DFT results

trigonal Al2 Mg1 Sb2 Te2 Zn1 (space group P3m1)
functional: r²SCAN
E_f: -0.4 eV per atom

HfSiO4 (space group I41/amd)
functional: r2SCAN, of the electrons alone, at long wavelengths
birefringence: 0.052
refractive index (RI): 1.925

trigonal As1 Cd1 Cl2 Ge1 In1 Se1 (space group P-3m1)
functional: HSE06
theoretical energy band gap: 1.8 eV

ScHf2N3 (space group P63mc)
functional: r²SCAN
incompressibility: 253 GPa